Q: What does MS-PBEl give for a Zn-on-Al substitution in L12 TiAl₃ in Pm3̄m (1-in-24 replacement)?
A: The density of states N(E) averaged over approximately EF ± 0.4 eV is 0.506 states/eV per atom.

Q: What does rev-vdW-DF2 give for an atomically thin sheet of WMoTe₂SSe (remark: doubtful)?
A: The E_vac − E_CBM is 3.94 eV.

Task: estimate the LDA result for a neutral Rh monovacancy in tetragonal Rh₂NiGa₃ in P4/mmm (24 atoms/cell).
Answer: density of states N(E) averaged over approximately EF ± 0.4 eV 0.465 states/eV per atom

Task: estimate the r²SCAN result for a neutral Sc monovacancy (6-fold site) in rhombohedral YSc₄CuS₈ in R3m (28 atoms/cell).
Answer: average outward movement of the atoms coordinating the defect site 0.085 Å and maximum host-atom displacement Δr_max 0.581 Å

Task: estimate the LAK result for a neutral Al interstitial in Ir2Al3 in P-3m1 (45-atom cell, Al-rich) (remark: doubtful: it includes the strain energy of another functional's geometry).
Answer: energy of formation -1.20 eV

Q: What does GGA-PBEsol give for a Fe-on-Pt substitution (13-fold site) in orthorhombic Pt₂PdGe in Fmmm (1-in-16 replacement)?
A: The density of states N(E) averaged over approximately EF ± 0.4 eV is 0.417 states/eV per atom, the degree of spin polarisation around EF is -22.47 %, the total spin moment ms of the cell is 2.579 μB and the maximum local spin moment is 2.581 μB.

Task: estimate the MS0 result for a neutral In vacancy (site 2 of 6) in In6N5As in P3m1 (36-atom cell, from the pure elements) (remark: doubtful: it includes the strain energy of another functional's geometry).
Answer: energy of formation -0.50 eV

Task: estimate the HSE06 result for a (100) film of Ta2Al3 (about 9 Å thick, with Ge for the outermost Al).
Answer: density of states N(E) averaged over approximately EF ± 0.2 eV 0.369 states/eV per atom

Q: What does HSE06 give for a (1 0 0)-oriented surface of monoclinic AuCu₂In₄ in C2/m (3.6 Å thick film)?
A: The density of states N(E) averaged over approximately EF ± 0.2 eV is 0.442 states/eV per atom.

Task: estimate the GGA-PBEsol result for neutral antisite Ag on the Ca sublattice in tetragonal Ca₂AgGa₆Sn in P4̄m2 (30 atoms/cell).
Answer: density of states N(E) averaged over approximately EF ± 0.4 eV 0.266 states/eV per atom

Task: estimate the HSE06 result for a Tl-on-Sn substitution (site 3 of 3) in monoclinic Sn₃Ge₁₃ in Cm (1-in-6 replacement) (remark: doubtful: it includes the strain energy of another functional's geometry).
Answer: ΔE_sub 1.12 eV

Q: What does PBEsol+DMFT give for neutral antisite As on the Rh sublattice (4-fold site) in hexagonal MnRh₆SiAs₃ in P6̄m2 (33 atoms/cell)?
A: The largest long-lived d-shell local moment in the paramagnetic state is 4.015 μB and the largest instantaneous d-shell moment m_inst is 4.087 μB.